Simulation summary

- orthorhombic MgVO3 (magnesium vanadium oxide) (#63): PET-OMat-S+D3(BJ) (machine-learned potential) bulk modulus 113 GPa
- tetragonal W2CoPt intermetallic (#139): EAM (force field) bulk modulus 201 GPa